| crystal | space group | system | functional | remark | result |
|---|---|---|---|---|---|
| AgCuPdSn | No. 216 | - | PBE | - | density of states within about 0.2 eV of the Fermi level 0.342 states/eV per atom; mean Fermi velocity 9.804 10⁵ m/s |
| Sr$_{2}$TiRuO$_{6}$ | No. 87 | +1% biaxial strain in the (100) plane | PBE | - | density of states within about 0.2 eV of the Fermi level 0.596 states/eV per atom; energy relative to the unstrained cell 2.206 meV/atom; mean in-plane stress, positive in tension 3.060 GPa |
| WReS$_{4}$ | No. 187 | - | rev-vdW-DF2 | - | density of states within about 0.2 eV of the Fermi level 0.575 states/eV per atom; spin polarisation near the Fermi level 12.07 %; largest spin moment on one atom 0.314 μB |
| WMoO$_{5}$ | No. 38 | +3.6% biaxial strain in the (001) plane, other dimensions held | LDA | - | density of states within about 0.2 eV of the Fermi level 0.377 states/eV per atom; energy relative to the unstrained cell 62.22 meV/atom; mean in-plane stress, positive in tension 19.52 GPa |
| CrCoBr4 | Cmmm | at 6 GPa | PBEsol | doubtful | density of states within about 0.2 eV of the Fermi level 0.646 states/eV per atom |
| AgSb$_{2}$Au | No. 65 | - | PBE | - | density of states within about 0.2 eV of the Fermi level 0.402 states/eV per atom; mean Fermi velocity 11.69 10⁵ m/s |
| hexagonal GeSb$_{2}$Te$_{4}$ | - | - | PBE | doubtful | density of states within about 0.2 eV of the Fermi level 0.310 states/eV per atom |
| MgSnSb2 | R3m | - | r²SCAN | - | density of states within about 0.2 eV of the Fermi level 0.105 states/eV per atom |
| antiperovskite Co$_{3}$SnC | - | -1.2% biaxial strain in the (001) plane | LDA | - | density of states within about 0.2 eV of the Fermi level 1.023 states/eV per atom; spin polarisation near the Fermi level 9.93 %; largest spin moment on one atom 0.352 μB |
| Gd$_{2}$SbO$_{2}$ | No. 139 | on the lattice of Gd2BiO2 | LAK | - | density of states within about 0.2 eV of the Fermi level 0.140 states/eV per atom; spin polarisation near the Fermi level -1.81 %; largest spin moment on one atom 6.712 μB |
| Al$_{4}$C$_{2}$Sn | No. 160 | - | r2SCAN+rVV10 | - | density of states within about 0.2 eV of the Fermi level 0.207 states/eV per atom |
| Au$_{2}$In | No. 194 | - | optB88-vdW | - | density of states within about 0.2 eV of the Fermi level 0.247 states/eV per atom |
| LuOs$_{3}$B$_{2}$ | No. 191 | -0.8% biaxial strain in the (10-10) plane | PBEsol | - | density of states within about 0.2 eV of the Fermi level 0.491 states/eV per atom; energy relative to the unstrained cell 2.437 meV/atom; mean in-plane stress, positive in tension -3.768 GPa |
| Ta$_{2}$Ru$_{3}$Al$_{3}$ | No. 47 | - | PBEsol | - | density of states within about 0.2 eV of the Fermi level 0.475 states/eV per atom |
| Pd$_{2}$Ga | No. 189 | - | LDA | - | density of states within about 0.2 eV of the Fermi level 0.424 states/eV per atom |
| TiMoN2 | P-6m2 | on the lattice of ZrMoN2 | optB88-vdW | - | density of states within about 0.2 eV of the Fermi level 0.527 states/eV per atom; mean Fermi velocity 3.361 10⁵ m/s |
| CoZr$_{3}$Ni$_{2}$Si$_{3}$ | No. 156 | -3% biaxial strain in the (0001) plane | PBEsol | - | density of states within about 0.2 eV of the Fermi level 0.507 states/eV per atom |
| MnZnSe$_{2}$ | No. 164 | - | PBEsol | - | density of states within about 0.2 eV of the Fermi level 0.332 states/eV per atom; mean Fermi velocity 3.303 10⁵ m/s; spin polarisation near the Fermi level 7.60 %; largest spin moment on one atom 4.055 μB |
| Cd$_{3}$CSe | No. 47 | - | SCAN | - | density of states within about 0.2 eV of the Fermi level 0.069 states/eV per atom |
| Ta$_{4}$GeC$_{3}$ | No. 215 | on the lattice of Ti4GeC3 | LDA | - | density of states within about 0.2 eV of the Fermi level 0.382 states/eV per atom |
| PrN | No. 225 | +1% biaxial strain in the (001) plane, other dimensions held | LDA | - | density of states within about 0.2 eV of the Fermi level 3.893 states/eV per atom; mean Fermi velocity 0.606 10⁵ m/s; spin polarisation near the Fermi level 93.06 %; largest spin moment on one atom 1.698 μB |
| PdNiGe | No. 156 | - | r2SCAN+rVV10 | - | density of states within about 0.2 eV of the Fermi level 0.467 states/eV per atom |
| WRu | No. 187 | - | PBEsol | - | density of states within about 0.2 eV of the Fermi level 0.791 states/eV per atom; mean Fermi velocity 5.154 10⁵ m/s |
| RuRhCo$_{2}$ | No. 65 | -0.8% biaxial strain in the (001) plane | RPBE | - | density of states within about 0.2 eV of the Fermi level 1.313 states/eV per atom; mean Fermi velocity 3.648 10⁵ m/s; spin polarisation near the Fermi level -2.21 %; largest spin moment on one atom 0.921 μB |